{"compound": "Pt₇Zn₁₂", "space_group": "No. 55", "system": "(110) surface plane, Zn-terminated, with Pt, a half-occupied layer of Zn, Pt, Zn, Pt, Zn, a half-occupied layer of Zn, PtZn₂ and Zn beneath", "method": "DFT (r2SCAN)", "Δz of surface Zn (positive away from the slab center) [angstrom]": -0.24}
{"compound": "AgMg₁₁Sr", "space_group": "No. 12", "system": "(001) surface plane, terminated by a half-occupied layer of SrMg₂, with 2 Mg beneath", "method": "DFT (r2SCAN)", "Δz of surface Sr (positive away from the slab center) [angstrom]": -0.15, "Δz of surface Mg (positive away from the slab center) [angstrom]": -0.06}
{"compound": "InNi₂Y₂", "space_group": "No. 127", "system": "(201) surface plane, Ni-terminated, with Y beneath", "method": "DFT (r2SCAN)", "Δz of surface Ni (positive away from the slab center) [angstrom]": -0.28}
{"compound": "BPt₃", "space_group": "No. 44", "system": "(010) surface plane, terminated by a half-occupied layer of PtB, with Pt beneath", "method": "DFT (r2SCAN)", "Δz of surface Pt (positive away from the slab center) [angstrom]": -0.33, "Δz of surface B (positive away from the slab center) [angstrom]": -0.72}
{"compound": "BaDy₂S₄", "space_group": "No. 62", "system": "(001) surface plane, S-terminated, with BaS beneath", "method": "r2SCAN+rVV10", "Δz of surface S (positive away from the slab center) [angstrom]": -0.10}
{"compound": "AlInO₈W₂", "space_group": "No. 164", "system": "(0001) surface plane, terminated by a half-occupied layer of In, with O beneath", "method": "r2SCAN+U", "Δz of surface In (positive away from the slab center) [angstrom]": -0.17}
{"compound": "Nd2Ta2O7Cl2", "space_group": "C2/m", "system": "(40-1) surface, ending in Cl over O", "method": "DFT (r2SCAN)", "Δz of surface Cl (positive away from the slab center) [angstrom]": 0.22}
{"compound": "HgCd2S3", "space_group": "Cmc21", "system": "(100) surface, ending in CdS over HgS", "method": "r2SCAN+rVV10", "Δz of surface Cd (positive away from the slab center) [angstrom]": -0.48, "Δz of surface S (positive away from the slab center) [angstrom]": 0.18}
{"compound": "LaAuAl", "space_group": "Pnma", "system": "(100) surface, ending in Au over Al", "method": "DFT (r2SCAN)", "Δz of surface Au (positive away from the slab center) [angstrom]": -0.35}
{"compound": "Mg₂PdPt₂Sc₂Zn", "space_group": "No. 115", "system": "(112) surface plane, Mg2PdPt2Sc2Zn-terminated, with Mg2PdPt2Sc2Zn beneath", "method": "DFT (r2SCAN)", "Δz of surface Mg (positive away from the slab center) [angstrom]": 0.10, "Δz of surface Pd (positive away from the slab center) [angstrom]": -0.10, "Δz of surface Pt (positive away from the slab center) [angstrom]": -0.21, "Δz of surface Zn (positive away from the slab center) [angstrom]": -0.06}
{"compound": "Ag₆F₁₂Sb", "space_group": "No. 148", "system": "(11-20) surface plane, AgF-terminated, with AgF and 2 F beneath", "method": "DFT (r2SCAN)", "Δz of surface F (positive away from the slab center) [angstrom]": -0.22, "Δz of surface Ag (positive away from the slab center) [angstrom]": -1.14}
{"compound": "SrZrF6", "space_group": "Cmme", "system": "(111) surface, ending in F (out of SrF) over F, F, Sr (out of SrF) and ZrF", "method": "DFT (r2SCAN)", "Δz of surface F (positive away from the slab center) [angstrom]": 0.07}
{"compound": "RbLiF2", "space_group": "C2/c", "system": "(110) surface, ending in LiF over RbF", "method": "DFT (r2SCAN)", "Δz of surface F (positive away from the slab center) [angstrom]": 0.14, "Δz of surface Li (positive away from the slab center) [angstrom]": -0.25}
{"compound": "strontium orthoarsenate (Sr₃(AsO₄)₂)", "space_group": "No. 166", "system": "(0001) surface plane, Sr-terminated, with 3 O beneath", "method": "DFT (r2SCAN)", "Δz of surface Sr (positive away from the slab center) [angstrom]": -0.18}
{"compound": "CdZn3O4", "space_group": "Pmn21", "system": "(010) surface, ending in Zn2O2 over O", "method": "DFT (r2SCAN)", "Δz of surface Zn (positive away from the slab center) [angstrom]": -0.33, "Δz of surface O (positive away from the slab center) [angstrom]": -0.04}
{"compound": "Se₂SmTl", "space_group": "No. 166", "system": "(10-14) surface plane, Se-terminated, with TlSm beneath", "method": "r2SCAN+rVV10", "Δz of surface Se (positive away from the slab center) [angstrom]": -0.05}